Computed values

IrCuAl2 in #67; DFT (r2SCAN); shear modulus of elasticity: 107 GPa; tensile modulus: 271 GPa